When a Ga atom (neighbours O at 1.84, 1.84, 1.85 and 1.95 Å; H at 1.96 Å; nearest metal Zn at 2.84 Å; 1.96 Å from the defect) at an O vacancy with one H 2.5 Å away (charge 0; as H on metal; the missing O was bonded to 1 Ga and 2 Zn; the metals nearest to the vacant site are Ga at 1.6 Å, Zn at 1.7 Å, Zn at 2.3 Å, Ga at 3.2 Å and Ga at 3.4 Å) in amorphous Ga-Zn mixed oxide with a molar Ga-to-Zn ratio of 1:1 is calculated with LAK on r2SCAN geometries (remark: a learned potential made the glass; this form is never the stable one in HSE06), the integrated s spin density within the atom's PAW sphere is -0.001 electrons, the n$_p$↑ − n$_p$↓ within the atomic PAW sphere is 0.001 electrons and the d contribution to the atomic spin moment inside the PAW sphere is 0.003 electrons.
We ran HSE06 on r2SCAN geometries on an O atom (neighbours Ga at 1.90 Å (which has 5 O), Ga at 2.00 Å (5 O), In at 2.16 Å (4 O); 3.54 Å from the defect) at an O vacancy with one H 3.7 Å away (charge 0; as H on metal; the missing O was bonded to 2 In and 1 Ga; the metals nearest to the vacant site are In at 2.0 Å, Zn at 2.2 Å, Zn at 2.6 Å, Zn at 2.7 Å and Ga at 2.9 Å) in amorphous InGaZnO$_4$ quenched at 270 K/ps (remark: a learned potential made the glass; it may ionize in a larger cell) and found that its integrated s spin density within the atom's PAW sphere is 0.008 electrons and its n$_p$↑ − n$_p$↓ within the atomic PAW sphere is 0.054 electrons.
When an O atom (neighbours Zn at 2.02 Å (which has 4 O), In at 2.05 Å (4 O), In at 2.07 Å (4 O); 2.67 Å from the defect) at an O vacancy (charge +1; the missing O was bonded to 2 In and 2 Zn; nearest metals Zn at 2.1 Å, In at 2.1 Å, Zn at 2.2 Å, In at 2.3 Å and Ga at 3.7 Å) in amorphous In-Ga-Zn oxide (In:Ga:Zn = 5:1:6) is calculated with r²SCAN (remark: a learned potential made the glass; the structure isn't a minimum in HSE06; it may ionize in a larger cell; this form is never the stable one in HSE06), the integrated s spin density within the atom's PAW sphere is 0.010 electrons and the n$_p$↑ − n$_p$↓ within the atomic PAW sphere is 0.092 electrons.
When a Ga atom (neighbours O at 1.83, 1.83, 1.86 and 1.88 Å; nearest metal Ga at 3.14 Å; 4.22 Å from the defect) at an O vacancy (charge +1; the missing O was bonded to 3 Ga; nearest metals Ga at 1.9 Å, Ga at 2.1 Å, Ga at 2.9 Å, Ga at 3.0 Å and Zn at 3.5 Å) in amorphous Ga-Zn mixed oxide with a molar Ga-to-Zn ratio of 5:1 is calculated with LAK on r2SCAN geometries (remark: a learned potential made the glass; this form is never the stable one in HSE06), the integrated s spin density within the atom's PAW sphere is 0.002 electrons, the n$_p$↑ − n$_p$↓ within the atomic PAW sphere is 0.003 electrons and the d contribution to the atomic spin moment inside the PAW sphere is 0.001 electrons.
When a Zn atom (neighbours O at 1.97, 1.97, 2.10 and 2.10 Å; nearest metal Ga at 2.84 Å; 3.76 Å from the defect) at an O vacancy holding one H (charge 0; as H on metal; the missing O was bonded to 2 Ga and 1 Zn; nearest metals Zn at 1.7 Å, Ga at 1.8 Å, Ga at 2.2 Å, Zn at 3.8 Å and Zn at 3.8 Å) in amorphous Ga-Zn mixed oxide with a molar Ga-to-Zn ratio of 2:1 is calculated with LAK on r2SCAN geometries (remark: a learned potential made the glass; the structure isn't a minimum in HSE06; it may ionize in a larger cell; this form is never the stable one in HSE06), the integrated s spin density within the atom's PAW sphere is 0.005 electrons, the n$_p$↑ − n$_p$↓ within the atomic PAW sphere is 0.001 electrons and the d contribution to the atomic spin moment inside the PAW sphere is 0.003 electrons.
We ran LAK on r2SCAN geometries on an In atom (neighbours O at 2.11, 2.16, 2.17, 2.17, 2.27 and 2.36 Å; nearest metal In at 3.02 Å; 4.2 Å from the defect) at an O vacancy holding one H (charge 0; as H on metal; the missing O was bonded to 1 In and 2 Ga; nearest metals Ga at 1.7 Å, In at 2.2 Å, Ga at 2.4 Å, Ga at 3.4 Å and Ga at 3.8 Å) in amorphous multicomponent oxide with In, Ga and Zn cations in a mole ratio of 2:3:1 (remark: a learned potential made the glass; this form is never the stable one in HSE06) and found that its integrated s spin density within the atom's PAW sphere is 0.003 electrons, its n$_p$↑ − n$_p$↓ within the atomic PAW sphere is 0.002 electrons and its d contribution to the atomic spin moment inside the PAW sphere is 0.001 electrons.
We ran LAK on r2SCAN geometries on an O atom (neighbours Ga at 1.88 Å (which has 3 O), Ga at 1.90 Å (4 O), Ga at 1.95 Å (4 O); 2.96 Å from the defect) at an O vacancy with one H 2.2 Å away (charge 0; as H on metal; the missing O was bonded to 2 In and 1 Ga; the metals nearest to the vacant site are Ga at 1.7 Å, In at 2.0 Å, In at 2.4 Å, Ga at 3.4 Å and Zn at 3.5 Å) in amorphous In-Ga-Zn oxide (In:Ga:Zn = 3:1:2) (remark: a learned potential made the glass; this form is never the stable one in HSE06) and found that its integrated s spin density within the atom's PAW sphere is 0.005 electrons and its n$_p$↑ − n$_p$↓ within the atomic PAW sphere is 0.045 electrons.
We ran LAK on r2SCAN geometries on a Zn atom (neighbours O at 1.96, 2.06, 2.09 and 2.23 Å; nearest metal Zn at 2.72 Å; 5.21 Å from the defect) at an O vacancy holding one H (charge 0; as H on metal; the missing O was bonded to 2 Ga and 1 Zn; nearest metals Zn at 1.6 Å, Ga at 2.0 Å, Ga at 2.6 Å, Ga at 3.2 Å and Zn at 3.2 Å) in amorphous Ga-Zn mixed oxide with a molar Ga-to-Zn ratio of 1:2 (remark: a learned potential made the glass; it may ionize in a larger cell; this form is never the stable one in HSE06) and found that its integrated s spin density within the atom's PAW sphere is 0.032 electrons, its n$_p$↑ − n$_p$↓ within the atomic PAW sphere is 0.040 electrons and its d contribution to the atomic spin moment inside the PAW sphere is 0.019 electrons.
We ran LAK on r2SCAN geometries on an In atom (neighbours O at 2.12, 2.13, 2.20, 2.29, 2.31 and 2.46 Å; nearest metal Ga at 3.15 Å; 2.14 Å from the defect) at an O vacancy (charge +1; the missing O was bonded to 2 In and 1 Ga; nearest metals Ga at 1.8 Å, In at 2.1 Å, In at 2.3 Å, In at 3.2 Å and Ga at 3.3 Å) in amorphous In-Ga mixed oxide with a molar In-to-Ga ratio of 2:1 (remark: a learned potential made the glass; the structure isn't a minimum in HSE06; it may ionize in a larger cell; this form is never the stable one in HSE06) and found that its integrated s spin density within the atom's PAW sphere is 0.023 electrons, its n$_p$↑ − n$_p$↓ within the atomic PAW sphere is 0.016 electrons and its d contribution to the atomic spin moment inside the PAW sphere is 0.004 electrons.
When an O atom (neighbours Zn at 2.00 Å (which has 4 O), Zn at 2.04 Å (5 O), In at 2.28 Å (5 O), Zn at 2.37 Å (4 O), In at 2.53 Å (5 O); 2.25 Å from the defect) at an O vacancy with one H 2.8 Å away (charge 0; as H on metal; the missing O was bonded to 2 In, 1 Ga and 1 Zn; the metals nearest to the vacant site are In at 1.2 Å, Zn at 1.9 Å, Ga at 2.5 Å, In at 3.2 Å and Zn at 3.4 Å) in amorphous In-Ga-Zn oxide (In:Ga:Zn = 1:3:6) is calculated with r²SCAN (remark: a learned potential made the glass; it may ionize in a larger cell; this form is never the stable one in HSE06), the integrated s spin density within the atom's PAW sphere is 0.013 electrons and the n$_p$↑ − n$_p$↓ within the atomic PAW sphere is 0.066 electrons.
When an In atom (neighbours O at 2.13, 2.17, 2.19, 2.29, 2.35 and 2.44 Å; nearest metal Zn at 3.07 Å; 3.6 Å from the defect) at an O vacancy holding one H (charge 0; as H on metal; the missing O was bonded to 1 In, 1 Ga and 2 Zn; nearest metals Zn at 1.8 Å, Ga at 1.9 Å, Zn at 2.1 Å, In at 2.6 Å and Zn at 3.3 Å) in amorphous In-Ga-Zn oxide (In:Ga:Zn = 4:2:3) is calculated with LAK on r2SCAN geometries (remark: a learned potential made the glass; it may ionize in a larger cell; this form is never the stable one in HSE06), the integrated s spin density within the atom's PAW sphere is 0.005 electrons, the n$_p$↑ − n$_p$↓ within the atomic PAW sphere is -0.001 electrons and the d contribution to the atomic spin moment inside the PAW sphere is 0.000 electrons.
When an O atom (neighbours Ga at 1.86 Å (which has 4 O), Zn at 1.99 Å (3 O), Zn at 2.13 Å (4 O), In at 2.20 Å (5 O); 2.46 Å from the defect) at an O vacancy holding one H (charge 0; as H on metal; the missing O was bonded to 2 In and 2 Zn; nearest metals Zn at 2.0 Å, In at 2.1 Å, In at 2.1 Å, Zn at 3.2 Å and Zn at 3.5 Å) in amorphous multicomponent oxide with In, Ga and Zn cations in a mole ratio of 5:1:3 is calculated with r²SCAN (remark: a learned potential made the glass; it may ionize in a larger cell; this form is never the stable one in HSE06), the integrated s spin density within the atom's PAW sphere is 0.005 electrons and the n$_p$↑ − n$_p$↓ within the atomic PAW sphere is 0.041 electrons.
When an In atom (neighbours O at 2.07, 2.13, 2.16, 2.17 and 2.22 Å; nearest metal Ga at 2.97 Å; 5.39 Å from the defect) at an O vacancy with one H 3.9 Å away (charge 0; as H on metal; the missing O was bonded to 2 Ga and 1 Zn; the metals nearest to the vacant site are Zn at 1.4 Å, Ga at 1.9 Å, Ga at 2.3 Å, Zn at 3.1 Å and Zn at 3.7 Å) in amorphous multicomponent oxide with In, Ga and Zn cations in a mole ratio of 1:3:2 is calculated with HSE06 on r2SCAN geometries (remark: a learned potential made the glass; this form is never the stable one in HSE06), the integrated s spin density within the atom's PAW sphere is 0.001 electrons, the n$_p$↑ − n$_p$↓ within the atomic PAW sphere is 0.001 electrons and the d contribution to the atomic spin moment inside the PAW sphere is 0.001 electrons.
We ran r²SCAN on an O atom (neighbours Ga at 1.85 Å (which has 4 O), Ga at 1.88 Å (4 O), Zn at 2.05 Å (5 O); 2.89 Å from the defect) at an O vacancy with one H 3.7 Å away (charge 0; as H on metal; the missing O was bonded to 1 In and 2 Ga; the metals nearest to the vacant site are In at 1.7 Å, Ga at 1.8 Å, In at 2.7 Å, Ga at 2.8 Å and Ga at 3.2 Å) in amorphous multicomponent oxide with In, Ga and Zn cations in a mole ratio of 1:2:1 (remark: a learned potential made the glass; it may ionize in a larger cell; this form is never the stable one in HSE06) and found that its integrated s spin density within the atom's PAW sphere is 0.011 electrons and its n$_p$↑ − n$_p$↓ within the atomic PAW sphere is 0.056 electrons.
We ran LAK on r2SCAN geometries on an O atom (neighbours Ga at 1.87 Å (which has 4 O), Ga at 1.97 Å (4 O), In at 2.29 Å (5 O), In at 2.54 Å (6 O); 3.96 Å from the defect) at an O vacancy holding one H (charge 0; as H on metal; the missing O was bonded to 3 In and 1 Ga; nearest metals Ga at 1.7 Å, In at 2.2 Å, In at 2.7 Å, In at 2.8 Å and Ga at 3.5 Å) in amorphous In-Ga mixed oxide with a molar In-to-Ga ratio of 1:1 (remark: a learned potential made the glass; this form is never the stable one in HSE06) and found that its integrated s spin density within the atom's PAW sphere is 0.008 electrons and its n$_p$↑ − n$_p$↓ within the atomic PAW sphere is 0.067 electrons.
We ran r²SCAN on an O atom (neighbours Zn at 1.94 Å (which has 4 O), Zn at 1.95 Å (3 O), Zn at 2.00 Å (4 O), Zn at 2.09 Å (5 O); 3.69 Å from the defect) at an O vacancy holding one H (charge 0; as H on metal; the missing O was bonded to 5 Zn; nearest metals Zn at 2.0 Å, Zn at 2.2 Å, Zn at 2.2 Å, Zn at 2.4 Å and Zn at 2.5 Å) in amorphous Ga-Zn mixed oxide with a molar Ga-to-Zn ratio of 1:5 (remark: a learned potential made the glass; it may ionize in a larger cell; this form is never the stable one in HSE06) and found that its integrated s spin density within the atom's PAW sphere is 0.007 electrons and its n$_p$↑ − n$_p$↓ within the atomic PAW sphere is 0.047 electrons.